Calculated properties

ScIr on O-terminated diamond(111); r2SCAN; interfacial energy γ: -6.57 J m⁻²
MgSe–Zn0.6875Cd0.3125S0.25Te0.75 heterointerface (substrate: MgSe(110)); HSE06 + SOC; conduction band step from the first layer to the second layer: -0.316 eV; valence band step from the second layer to the first layer: -1.715 eV; theoretical bandgap of the first layer: 3.523 eV; theoretical bandgap of the second layer: 1.492 eV